r2SCAN+rVV10 with HSE06 band edges predicts that P63/mmc Co(0001) on R-3 MgTiO3(0001) (remark: this method failed a lab check: a barrier's change between two metals on one substrate) has an n-type Schottky barrier height of 1.95 eV and a p-type Schottky barrier height of 3.31 eV.
a dielectric-dependent hybrid+SOC gives a PbTiO3/BaTiO3 heterostructure on a (001) BaTiO3 substrate (remark: this method failed a lab check: barrier for electrons) a barrier height for electrons going from PbTiO3 to BaTiO3 of -0.078 eV.
r2SCAN predicts that Sc2Pt on SiGe(110) has an interface energy per unit area of 0.00 J m⁻².
r2SCAN+rVV10 gives a film of NbAs2 (20-1) on InGaO3 (10-12) (remark: this method failed a lab check: work of separation) an interfacial work of separation of 1.94 J m⁻².
r2SCAN+rVV10 gives a film of PrMg (100) on SrO2 (001) a shortest distance across the interface of 1.98 Å and an interfacial dipole energy of -1.30 eV.
r2SCAN+rVV10 predicts that a film of Ca(OH)2 (0001) on Fe (111) (remark: this method missed its lab check) has a film ε∞,zz (z along the surface normal) of 2.49.
r2SCAN+rVV10 with HSE06 band edges predicts that the Cu3TaS4 (110)/Cu2CdSnTe4 (101) heterointerface has a barrier height for holes going from Cu3TaS4 to Cu2CdSnTe4 of -0.73 eV and a barrier height for electrons going from Cu2CdSnTe4 to Cu3TaS4 of 1.61 eV.
r2SCAN gives Sc5Si3 on Si(001), with segregated Mg an interface energy per unit area of 0.80 J m⁻².